With HISS, we obtain for Os_C in cubic C (carbon) [Fd-3m] (net magnetization 0 μB (q = 0), 1 μB (q = -1)) (remark: such values missed their lab check) a relaxation energy (charge 0, from the geometry of charge -1) of 0.37 eV, a Huang Rhys factor (charge 0, from the geometry of charge -1) of 13, an effective phonon energy (charge 0, along the 0/-1 configuration coordinate) of 29 meV, a relaxation energy (charge -1, from the geometry of charge 0) of 0.28 eV, a Huang Rhys factor (charge -1, from the geometry of charge 0) of 11 and an effective phonon energy (charge -1, along the 0/-1 configuration coordinate) of 24 meV.

Calculations on Hg on Zr's site in monoclinic ZrO2 [P21/c] (net spin 1 μB at charge +1 and 0 μB at charge 0, in a metastable form at charge +1) with DFT-r2SCAN (remark: from an extrapolated curve; such values missed their lab check) yield a relaxation energy (charge +1, from the geometry of charge 0) of 0.71 eV and a Huang Rhys factor (charge +1, from the geometry of charge 0) of 20.

Calculations on Si_i in quartz (silicon dioxide) [P3221] (net magnetization 1 μB (q = +3), 0 μB (q = +2)) with HISS (remark: one charge is never the lowest (negative U); an unsure charge correction; such values missed their lab check) yield a relaxation energy (charge +3, from the geometry of charge +2) of 1.99 eV, a Huang Rhys factor (charge +3, from the geometry of charge +2) of 48, an effective phonon energy (charge +3, along the +3/+2 configuration coordinate) of 36 meV, a relaxation energy (charge +2, from the geometry of charge +3) of 1.87 eV, a Huang Rhys factor (charge +2, from the geometry of charge +3) of 56 and an effective phonon energy (charge +2, along the +3/+2 configuration coordinate) of 29 meV.

With DFT-HSE06, we obtain for Sc_i in c-silicon (net magnetization 0 μB (q = +3), 1 μB (q = +2)) (remark: such values missed their lab check) a relaxation energy (charge +3, from the geometry of charge +2) of 0.06 eV, a Huang Rhys factor (charge +3, from the geometry of charge +2) of 2.0, an effective phonon energy (charge +3, along the +3/+2 configuration coordinate) of 30 meV, a relaxation energy (charge +2, from the geometry of charge +3) of 0.06 eV, a Huang Rhys factor (charge +2, from the geometry of charge +3) of 2.0 and an effective phonon energy (charge +2, along the +3/+2 configuration coordinate) of 30 meV.

With HISS, we obtain for Rh_i in beta-silicon nitride (net magnetization 0 μB (q = -1), 1 μB (q = -2)) (remark: one charge is never the lowest (negative U); from an extrapolated curve; such values missed their lab check) a relaxation energy (charge -2, from the geometry of charge -1) of 1.08 eV and a Huang Rhys factor (charge -2, from the geometry of charge -1) of 26.

Calculations on a C_O-H_i pair in m-hafnia (O site, CN = 3 (Hf), d_avg = 2.08 Å, M = 0 μB (q = +3), 1 μB (q = +2), metastable at q = +3) with HISS (remark: it has rearranged away from the named sites; one charge is never the lowest (negative U); such values missed their lab check) yield a relaxation energy (charge +3, from the geometry of charge +2) of 2.37 eV.

With DD-r²SCAN, we obtain for Ga_N in α-gallium(III) nitride (net magnetization 0 μB (q = +4), 1 μB (q = +3)) (remark: one charge is never the lowest (negative U); such values missed their lab check) a relaxation energy (charge +4, from the geometry of charge +3) of 0.69 eV, a Huang Rhys factor (charge +4, from the geometry of charge +3) of 24, an effective phonon energy (charge +4, along the +4/+3 configuration coordinate) of 25 meV, a relaxation energy (charge +3, from the geometry of charge +4) of 0.76 eV, a Huang Rhys factor (charge +3, from the geometry of charge +4) of 23 and an effective phonon energy (charge +3, along the +4/+3 configuration coordinate) of 28 meV.

Calculations on Pt_Si in 4H-silicon carbide (Si(h) site, total magnetization 3 μ_B (q = -1) and 2 μ_B (q = -2)) with DD-r²SCAN (remark: such values missed their lab check) yield a relaxation energy (charge -1, from the geometry of charge -2) of 0.26 eV, a Huang Rhys factor (charge -1, from the geometry of charge -2) of 4.3, an effective phonon energy (charge -1, along the -1/-2 configuration coordinate) of 49 meV, a relaxation energy (charge -2, from the geometry of charge -1) of 0.26 eV, a Huang Rhys factor (charge -2, from the geometry of charge -1) of 4.2 and an effective phonon energy (charge -2, along the -1/-2 configuration coordinate) of 49 meV.